Calculated properties

1. TaNb3Mo in P-1: MACE-MPA-0 (machine-learned potential) V/N 18 Å³/atom
2. Ba4Sn2SiGe9 in Cm: HSE12s average DOS within approximately ±0.4 eV of the Fermi level 0.351 states/eV per atom
3. (1 1 0)-oriented AuCuSi surface in F-43m, d_slab = 8.1 Å: HSE06 (remark: doubtful) average DOS within approximately ±0.2 eV of the Fermi level 0.224 states/eV per atom
4. ScIrCoGa in F-43m, La replacing Sc (LaSc), 1 out of 8: PBEsol+DMFT largest local d moment surviving at long times in the paramagnet 0.193 μ_B, max. d-shell μ_inst 1.443 μ_B